Simulation summary

* Zn4S3Se in P3m1: PBE+D3 computed Eg 1.67 eV
* orthorhombic NbTa₃C₄ in Cmmm: revTPSS computed Eg 0.00 eV
* rhombohedral PbB₂GeO₆ in R3̄: PBE computed Eg 3.72 eV
* MgZn2Te3 in Imm2: PBEsol computed Eg 1.52 eV